First-principles data

compound, symmetry, method, remark, ΔH_mix relative to LiNbO3 (R3c) and NaNbO3 (R3c) [meV/atom]
NaLi3Nb4O12, "R3, rhombohedral", PBE, doubtful: it includes the strain energy of another functional's geometry, 14.04